Formula	System	Method	Remark	Result
gaseous FeCp(SiH3)(CO)2	name: dicarbonyl(cyclopentadienyl)(silyl)iron	binary-encounter-Bethe (BEB) theory on G0W0 levels//ωB97X-D3(BJ)	not checked against measurements	10 eV total electron ionisation (EI) cross-section 0.410 Å²; 12 eV total electron ionisation (EI) cross-section 1.38 Å²; 15 eV total electron ionisation (EI) cross-section 3.50 Å²; 20 eV total electron ionisation (EI) cross-section 8.42 Å²; 30 eV total electron ionisation (EI) cross-section 16.3 Å²; 50 eV total electron ionisation (EI) cross-section 23.2 Å²
gaseous AsBr2	name: arsenic dibromide	binary-encounter-Bethe (BEB) theory on G0W0 levels//ωB97X-D3(BJ)	not checked against measurements	10 eV total electron ionisation (EI) cross-section 0.175 Å²; 12 eV total electron ionisation (EI) cross-section 0.955 Å²; 15 eV total electron ionisation (EI) cross-section 3.28 Å²; 20 eV total electron ionisation (EI) cross-section 6.56 Å²; 30 eV total electron ionisation (EI) cross-section 10.4 Å²; 50 eV total electron ionisation (EI) cross-section 12.7 Å²
gaseous MoO2H	name: hydridodioxomolybdenum	binary-encounter-Bethe (BEB) theory on G0W0 levels//ωB97X-D3(BJ)	not checked against measurements	10 eV total electron ionisation (EI) cross-section 0.0457 Å²; 12 eV total electron ionisation (EI) cross-section 0.196 Å²; 15 eV total electron ionisation (EI) cross-section 1.06 Å²; 20 eV total electron ionisation (EI) cross-section 2.96 Å²; 30 eV total electron ionisation (EI) cross-section 5.43 Å²; 50 eV total electron ionisation (EI) cross-section 7.56 Å²
gaseous Si(OMe)3(Me-amd)	name: (N,N'-dimethylacetamidinato)trimethoxysilane	binary-encounter-Bethe (BEB) theory on Hartree-Fock orbitals with an ωB97M-V threshold	not checked against measurements	10 eV total electron ionisation (EI) cross-section 0.347 Å²; 12 eV total electron ionisation (EI) cross-section 0.830 Å²; 15 eV total electron ionisation (EI) cross-section 2.73 Å²; 20 eV total electron ionisation (EI) cross-section 8.15 Å²; 30 eV total electron ionisation (EI) cross-section 17.5 Å²; 50 eV total electron ionisation (EI) cross-section 26.1 Å²
gaseous In(OiPr)	name: isopropoxoindium	binary-encounter-Bethe (BEB) theory on G0W0 levels//ωB97X-D3(BJ)	not checked against measurements	10 eV total electron ionisation (EI) cross-section 0.294 Å²; 12 eV total electron ionisation (EI) cross-section 1.01 Å²; 15 eV total electron ionisation (EI) cross-section 2.62 Å²; 20 eV total electron ionisation (EI) cross-section 5.86 Å²; 30 eV total electron ionisation (EI) cross-section 10.5 Å²; 50 eV total electron ionisation (EI) cross-section 14.4 Å²
gaseous Sb(SiH3)3	name: tris(silyl)antimony	binary-encounter-Bethe (BEB) theory on G0W0 levels//ωB97X-D3(BJ)	not checked against measurements	10 eV total electron ionisation (EI) cross-section 0.285 Å²; 12 eV total electron ionisation (EI) cross-section 1.68 Å²; 15 eV total electron ionisation (EI) cross-section 4.94 Å²; 20 eV total electron ionisation (EI) cross-section 10.2 Å²; 30 eV total electron ionisation (EI) cross-section 16.5 Å²; 50 eV total electron ionisation (EI) cross-section 19.6 Å²
gaseous RhI	name: rhodium monoiodide	binary-encounter-Bethe (BEB) theory on Hartree-Fock orbitals with an ωB97M-V threshold	not checked against measurements; its ionization threshold is unsure	10 eV total electron ionisation (EI) cross-section 0.878 Å²; 12 eV total electron ionisation (EI) cross-section 2.27 Å²
gaseous SiH2(iPr)	name: dihydrido(isopropyl)silicon	binary-encounter-Bethe (BEB) theory on G0W0 levels//ωB97X-D3(BJ)	not checked against measurements	10 eV total electron ionisation (EI) cross-section 0.288 Å²; 12 eV total electron ionisation (EI) cross-section 0.741 Å²; 15 eV total electron ionisation (EI) cross-section 2.25 Å²; 20 eV total electron ionisation (EI) cross-section 5.47 Å²; 30 eV total electron ionisation (EI) cross-section 9.91 Å²; 50 eV total electron ionisation (EI) cross-section 13.0 Å²
gaseous Pt(C2H4)(CO)3	name: tricarbonyl(ethylene)platinum	binary-encounter-Bethe (BEB) theory on G0W0 levels//ωB97X-D3(BJ)	not checked against measurements	10 eV total electron ionisation (EI) cross-section 0.551 Å²; 12 eV total electron ionisation (EI) cross-section 1.56 Å²; 15 eV total electron ionisation (EI) cross-section 3.38 Å²; 20 eV total electron ionisation (EI) cross-section 7.45 Å²; 30 eV total electron ionisation (EI) cross-section 14.1 Å²; 50 eV total electron ionisation (EI) cross-section 19.8 Å²
gaseous SbH2(NEt2)	name: (diethylamido)dihydridoantimony	binary-encounter-Bethe (BEB) theory on Hartree-Fock orbitals with an ωB97M-V threshold	not checked against measurements	10 eV total electron ionisation (EI) cross-section 0.532 Å²; 12 eV total electron ionisation (EI) cross-section 1.31 Å²; 15 eV total electron ionisation (EI) cross-section 3.16 Å²; 20 eV total electron ionisation (EI) cross-section 7.16 Å²; 30 eV total electron ionisation (EI) cross-section 13.0 Å²; 50 eV total electron ionisation (EI) cross-section 17.5 Å²
gaseous Zr(OEt)4	name: tetraethoxozirconium	binary-encounter-Bethe (BEB) theory on G0W0 levels//ωB97X-D3(BJ)	not checked against measurements	10 eV total electron ionisation (EI) cross-section 0.0692 Å²; 12 eV total electron ionisation (EI) cross-section 1.29 Å²; 15 eV total electron ionisation (EI) cross-section 4.55 Å²; 20 eV total electron ionisation (EI) cross-section 12.3 Å²; 30 eV total electron ionisation (EI) cross-section 23.6 Å²; 50 eV total electron ionisation (EI) cross-section 33.4 Å²
gaseous WPhF5	name: pentafluoro(phenyl)tungsten	binary-encounter-Bethe (BEB) theory on G0W0 levels//ωB97X-D3(BJ)	not checked against measurements	10 eV total electron ionisation (EI) cross-section 0.0458 Å²; 12 eV total electron ionisation (EI) cross-section 0.658 Å²; 15 eV total electron ionisation (EI) cross-section 2.01 Å²; 20 eV total electron ionisation (EI) cross-section 6.07 Å²; 30 eV total electron ionisation (EI) cross-section 13.3 Å²; 50 eV total electron ionisation (EI) cross-section 20.1 Å²